First-principles data

With Boltzmann equation in PET-MAD, on a structure that the potential relaxed and DFT didn't, we obtain for LaGeAsO$_6$ (P$\bar{6}$c2) (temperature: 300) a directionally averaged lattice contribution to the thermal conductivity at 300 K (MLFF + BTE) of 11.55 W/(m·K), a lattice thermal conductivity along the most conductive direction at 300 K from the Boltzmann transport equation with a machine-learned potential of 12.62 W/(m·K), a lowest directional lattice thermal conductivity at 300 K from the Boltzmann transport equation with a machine-learning interatomic potential of 9.41 W/(m·K), a lattice thermal conductivity anisotropy ratio κ$_{max}$/κ$_{min}$ at 300 K (BTE, machine-learned potential) of 1.34, an average isotopically pure lattice thermal conductivity at 300 K (BTE, machine-learning potential) of 11.62 W/(m·K) and an average phonon linewidth-to-frequency ratio at 300 K from the Boltzmann transport equation with a machine-learned interatomic potential of 1.11 %. With r2SCANh, we obtain for YBO$_3$ (R$\bar{3}$c) a net magnetic moment μ of 0.00 μB/atom. Calculations on monoclinic Cs2RbGaOS2 (P21/c, No. 14) with r2SCAN meta-GGA yield a modulus of rigidity of 9 GPa and a Young's modulus (Y) of 23 GPa. Calculations on Sn2TeSe (P21/c) with r2SCAN+rVV10 yield a ΔH$_f$ of -0.36 eV/atom. With r2SCAN meta-GGA, we obtain for CuBe3GaO5 (R3m) an ε$_s$ of 8.9. With r2SCAN+rVV10, we obtain for KGeSb (R3m) a V/N of 31.5 Å3/atom. Calculations on Sr$_2$ZnAs$_2$ (Ibam) (temperature: 300) with r2SCAN+rVV10 yield a lattice thermal conductivity κ$_L$ in the c direction at 300 K from the phonon BTE with the r2SCAN functional of 2.49 W/(m·K). With r2SCAN meta-GGA, we obtain for the (10-1) surface of MgHf2N3 (C2/m) a specific surface energy of 1.48 J/m2.